| compound | method | remark | d_min(adatom–Te) at the saddle point of the lowest-energy hopping path [angstrom] | vertical distance above the clean surface's outermost atom at the saddle of the minimum-barrier hop [angstrom] | Bader charge at the transition state for the most favourable hop [e] | size of the adatom's Hirshfeld spin moment at the activated state of the easiest hop [Bohr magnetons] |
|---|---|---|---|---|---|---|
| a single F adatom on monolayer MoTe2 | r2SCAN+rVV10 | may depend on the cell and k-mesh | 2.54 | 1.55 | -0.76 | 0.01 |